Simulation summary

When Rb₂WS₄ (rubidium tetrathiotungstate) in Pnma (calculated at 300 K) is calculated with r2SCAN+rVV10, the median MFP of heat-carrying phonons is 7.4 nm, the median group velocity vg of the heat carriers is 1.5 km s⁻¹ and the median heat-carrier lifetime is 4.4 ps.

When Cu₂CdSiS₄ in I4̄2m (calculated at 600 K) is calculated with r²SCAN, the median MFP of heat-carrying phonons is 52 nm, the median group velocity vg of the heat carriers is 2.5 km s⁻¹ and the median heat-carrier lifetime is 20 ps.

We ran r²SCAN on Cu₆SnWS₈ in F4̄3m (calculated at 600 K) and found that its median MFP of heat-carrying phonons is 62 nm, its median group velocity vg of the heat carriers is 1.9 km s⁻¹ and its median heat-carrier lifetime is 28 ps.

We ran r2SCAN+U on SrZnVF₆ in P312 (calculated at 300 K) and found that its median MFP of heat-carrying phonons is 18 nm, its median group velocity vg of the heat carriers is 2.4 km s⁻¹ and its median heat-carrier lifetime is 6.8 ps.